Calculated properties

- Rb3Pu2Br8 (C2/m): r2SCAN+U Rb 4p orbital occupancy per atom 6.0, DOS-weighted average of E − E_F over occupied Rb 4p states -12.32 eV, Pu 6d orbital occupancy per atom 1.5, Pu 5f orbital occupancy per atom 5.6, DOS-weighted average of E − E_F over occupied Pu 5f states -1.39 eV, Br 4p orbital occupancy per atom 5.5
- NpCe3Tl4S8 (R-3m): r2SCAN+rVV10 Tl 6s orbital occupancy per atom 1.9, barycentre of the filled part of the Tl 6s band referenced to the valence band edge E_v -5.32 eV, Tl 6p orbital occupancy per atom 0.9, Ce 5d orbital occupancy per atom 1.7, Ce 4f orbital occupancy per atom 1.2, barycentre of the filled part of the Ce 4f band referenced to the valence band edge E_v -0.30 eV
- Bi5Sb2O12 (C2/m): DFT-r2SCAN Sb 5p orbital occupancy per atom 1.1, DOS-weighted average of E − E_F over occupied Sb 5p states -7.88 eV, O 2p orbital occupancy per atom 4.8, DOS-weighted average of E − E_F over occupied O 2p states -5.47 eV
- La2SrTe3 (P-3m1): r2SCAN+rVV10 La 5d orbital occupancy per atom 2.2, La 4f orbital occupancy per atom 0.2, DOS-weighted average of E − E_F over occupied La 4f states -2.20 eV, Te 5s orbital occupancy per atom 1.7, DOS-weighted average of E − E_F over occupied Te 5s states -12.20 eV, Te 5p orbital occupancy per atom 4.7